Simulation summary

reaction 5 TiF4(g) + 16 Si2Cl6(g) → Ti5Si3(s) + 19 SiCl4(g) + 10 SiCl2F2(g) by r2SCAN+rVV10//rev-vdW-DF2 (remark: this method missed its lab check, putting depositions too far uphill) -> E_elec(products) − E_elec(reactants) -6.09 eV, reaction free energy at 200 °C with each gas at 1 bar -10.37 eV, reaction free energy at 300 °C with each gas at 1 bar -11.15 eV, reaction free energy at 400 °C with each gas at 1 bar -11.92 eV
reaction Pt(CH2CHCH2)2(g) + 2 CH3CH2I(g) + H2(g) → Pt(s) + 5 C2H4(g) + 2 HI(g) by RPBE//rev-vdW-DF2 (remark: this method missed its lab check, putting depositions too far uphill) -> E_elec(products) − E_elec(reactants) 1.42 eV, reaction free energy at 200 °C with each gas at 1 bar -1.09 eV, reaction free energy at 300 °C with each gas at 1 bar -1.56 eV, reaction free energy at 400 °C with each gas at 1 bar -2.02 eV
the reaction Rh(CH2CHCH2)(CO)2(g) + 4 O2(g) → Rh(s) + 5 CO2(g) + 5/2 H2(g) by rev-vdW-DF2 (remark: this method missed its lab check, putting depositions too far uphill) -> E_elec(products) − E_elec(reactants) -17.16 eV, reaction free energy at 200 °C with each gas at 1 bar -18.48 eV, reaction free energy at 300 °C with each gas at 1 bar -18.69 eV, reaction free energy at 400 °C with each gas at 1 bar -18.91 eV
reaction Cu(hfac)(vtms)(g) + 1/2 SiH4(g) → Cu(s) + 1/2 SiH3OC(CF3)(CHC(CF3)(O))(g) + 1/2 Hhfac(g) + vtms(g), Hhfac: hexafluoroacetylacetone (enol), hfac: hexafluoroacetylacetonate, vtms: vinyltrimethylsilane, SiC5H12 by r2SCAN+rVV10//rev-vdW-DF2 (remark: this method missed its lab check, putting depositions too far uphill) -> E_elec(products) − E_elec(reactants) -0.12 eV, reaction free energy at 200 °C with each gas at 1 bar -0.65 eV, reaction free energy at 300 °C with each gas at 1 bar -0.76 eV, reaction free energy at 400 °C with each gas at 1 bar -0.87 eV
reaction Co(tmeda)Cl2(g) + SiH4(g) → Co(s) + CH3N(CH3)CHCHN(CH3)CH3(g) + SiCl2(g) + 3 H2(g), tmeda: tetramethylethylenediamine by rev-vdW-DF2 (remark: this method missed its lab check, putting depositions too far uphill) -> E_elec(products) − E_elec(reactants) 1.45 eV, reaction free energy at 200 °C with each gas at 1 bar -0.90 eV, reaction free energy at 300 °C with each gas at 1 bar -1.31 eV, reaction free energy at 400 °C with each gas at 1 bar -1.72 eV
gas-to-solid reaction forming one HfSi2(s) from HfBr4(g) and 2 SiH4(g), with 2 H2(g) and 4 HBr(g) as by-products by r2SCAN+rVV10//rev-vdW-DF2 (remark: this method missed its lab check, putting depositions too far uphill) -> E_elec(products) − E_elec(reactants) 3.73 eV, reaction free energy at 200 °C with each gas at 1 bar 1.98 eV, reaction free energy at 300 °C with each gas at 1 bar 1.65 eV, reaction free energy at 400 °C with each gas at 1 bar 1.31 eV
reaction Ru(chd)(CO)3(g) + Al(C2H5)3(g) → RuAl(s) + chd(g) + 3 C2H4(g) + 3 CO(g) + 3/2 H2(g), chd: 1,3-cyclohexadiene by optB88-vdW//rev-vdW-DF2 (remark: this method missed its lab check, putting depositions too far uphill) -> E_elec(products) − E_elec(reactants) 4.15 eV, reaction free energy at 200 °C with each gas at 1 bar -0.68 eV, reaction free energy at 300 °C with each gas at 1 bar -1.56 eV, reaction free energy at 400 °C with each gas at 1 bar -2.42 eV